DFT-r2SCAN run on Pt4Ag2Se7S in P1, middle pair finished: shortest distance between the two S atoms = 3.750 Å
r²SCAN+D3(BJ) run on In6Se7S in R-3m, middle one of the dopant pairs finished: shortest distance between the two S atoms = 5.638 Å
DFT-r2SCAN run on YSc6Se7S in P1, near configuration finished: shortest distance between the two S atoms = 3.810 Å